compound	symmetry	case	theory	calculated band gap [eV]	observed
Zn6Hg2S7Se	#156	+1% (11-20) biaxial strain	HSE06@PBE	1.59	-
Al2SeS	#160	under 6 GPa pressure	MS2	1.09	-
W2SSe2Te	#8	[001]–[010] shear strain: +2.4%	HSE06@PBE	1.25	-
ZnSn2CuO4	#99	under 1.5 GPa pressure	PBE+D3	0.00	-
TiZrHf2O8	#111	-	PBEsol0	5.86	-
GeSiO4	#65	(001)-plane biaxial strain: +3%, cell clamped out of plane	GW (G₀W₀@PBE)	4.74	-
Sn2PbBaO6	#38	-	HSE06@PBE	2.70	-
CsAsF6	#148	constrained to the RbAsF6 lattice	GLLB-SC	8.84	-
HfSnO4	Cmmm	-1.2% uniaxial strain along [001]	HSE06@PBE	4.24	-
alpha-SnO	P4/nmm	+1.5% biaxial strain in the (001) plane	PBEsol+D3(BJ)	0.16	unstrained SnO (P4/nmm): band gap = 0.7 eV (indirect, approximate)
AgAuF4	I4/mcm	-	MS2	1.27	-
Bi2O2Se	#139	-0.8% uniaxial deformation along [001]	HSE06@PBE	1.17	-
NbVSi2	#166	-	PBEsol	0.00	-
Ag3Cu3In2	Pmm2	+2% uniaxial strain along [100]	TPSS	0.00	-
NiAs2	C2/c	-	TPSS	0.27	NiAs2 (β, rammelsbergite, marcasite type, Pnnm): band gap = 0.05 eV (ceramic, thermal gap, approximate, from data at 400-500 K, resistivity vs temperature)
MnBaSb2	#139	+2% (001) biaxial strain	PBEsol	0.00	-